First-principles data

Within binary-encounter-Bethe (BEB) theory on Hartree-Fock orbitals with an ωB97M-V threshold, gaseous MoF4 (name: molybdenum tetrafluoride) (remark: not checked against measurements; Hartree-Fock's electronic state may differ from DFT's) is found to have a total electron-impact ionization cross section at 12 eV of 0.127 Å², a total electron-impact ionization cross section at 15 eV of 0.327 Å², a total electron-impact ionization cross section at 20 eV of 0.862 Å², a total electron-impact ionization cross section at 30 eV of 3.11 Å², a total electron-impact ionization cross section at 50 eV of 5.60 Å² and a total electron-impact ionization cross section at 70 eV of 6.76 Å².
gaseous B(tBu)Cl2 (name: (tert-butyl)dichloroborane) was studied in binary-encounter-Bethe (BEB) theory on Hartree-Fock orbitals with an ωB97M-V threshold (remark: not checked against measurements), where its total electron-impact ionization cross section at 12 eV equals 0.166 Å², its total electron-impact ionization cross section at 15 eV equals 1.52 Å², its total electron-impact ionization cross section at 20 eV equals 5.60 Å², its total electron-impact ionization cross section at 30 eV equals 11.7 Å², its total electron-impact ionization cross section at 50 eV equals 16.8 Å² and its total electron-impact ionization cross section at 70 eV equals 17.9 Å².
Within binary-encounter-Bethe (BEB) theory on Hartree-Fock orbitals with an ωB97M-V threshold, gaseous NbCl5(OH2) (name: aquapentachloroniobium) (remark: not checked against measurements; Hartree-Fock's electronic state may differ from DFT's) is found to have a total electron-impact ionization cross section at 12 eV of 0.155 Å², a total electron-impact ionization cross section at 15 eV of 1.93 Å², a total electron-impact ionization cross section at 20 eV of 6.93 Å², a total electron-impact ionization cross section at 30 eV of 13.7 Å², a total electron-impact ionization cross section at 50 eV of 19.4 Å² and a total electron-impact ionization cross section at 70 eV of 20.6 Å².
gaseous InBr3 (name: indium tribromide) was studied in binary-encounter-Bethe (BEB) theory on Hartree-Fock orbitals with an ωB97M-V threshold (remark: not checked against measurements), where its total electron-impact ionization cross section at 12 eV equals 0.544 Å², its total electron-impact ionization cross section at 15 eV equals 3.13 Å², its total electron-impact ionization cross section at 20 eV equals 7.14 Å², its total electron-impact ionization cross section at 30 eV equals 11.6 Å², its total electron-impact ionization cross section at 50 eV equals 14.8 Å² and its total electron-impact ionization cross section at 70 eV equals 15.2 Å².
gaseous CoHF (name: fluorohydridocobalt) was studied in binary-encounter-Bethe (BEB) theory on Hartree-Fock orbitals with an ωB97M-V threshold (remark: not checked against measurements; Hartree-Fock's electronic state may differ from DFT's), where its total electron-impact ionization cross section at 12 eV equals 0.0511 Å², its total electron-impact ionization cross section at 15 eV equals 0.390 Å², its total electron-impact ionization cross section at 20 eV equals 1.23 Å², its total electron-impact ionization cross section at 30 eV equals 2.58 Å², its total electron-impact ionization cross section at 50 eV equals 3.80 Å² and its total electron-impact ionization cross section at 70 eV equals 4.24 Å².
gaseous Sn(CH2SiMe3)Cl3 (name: trichloro(trimethylsilylmethyl)tin) was studied in binary-encounter-Bethe (BEB) theory on Hartree-Fock orbitals with an ωB97M-V threshold (remark: not checked against measurements), where its total electron-impact ionization cross section at 12 eV equals 0.211 Å², its total electron-impact ionization cross section at 15 eV equals 2.45 Å², its total electron-impact ionization cross section at 20 eV equals 8.78 Å², its total electron-impact ionization cross section at 30 eV equals 17.6 Å², its total electron-impact ionization cross section at 50 eV equals 24.7 Å² and its total electron-impact ionization cross section at 70 eV equals 25.9 Å².
gaseous SnH(OMe)3 (name: hydridotrimethoxotin) was studied in binary-encounter-Bethe (BEB) theory on Hartree-Fock orbitals with an ωB97M-V threshold (remark: not checked against measurements), where its total electron-impact ionization cross section at 12 eV equals 0.201 Å², its total electron-impact ionization cross section at 15 eV equals 1.36 Å², its total electron-impact ionization cross section at 20 eV equals 4.43 Å², its total electron-impact ionization cross section at 30 eV equals 9.75 Å², its total electron-impact ionization cross section at 50 eV equals 14.6 Å² and its total electron-impact ionization cross section at 70 eV equals 16.0 Å².
Within binary-encounter-Bethe (BEB) theory on Hartree-Fock orbitals with an ωB97M-V threshold, gaseous TaO2Br (name: bromodioxotantalum) (remark: not checked against measurements; Hartree-Fock's electronic state may differ from DFT's) is found to have a total electron-impact ionization cross section at 12 eV of 0.153 Å², a total electron-impact ionization cross section at 15 eV of 1.20 Å², a total electron-impact ionization cross section at 20 eV of 3.67 Å², a total electron-impact ionization cross section at 30 eV of 6.86 Å², a total electron-impact ionization cross section at 50 eV of 9.51 Å² and a total electron-impact ionization cross section at 70 eV of 10.2 Å².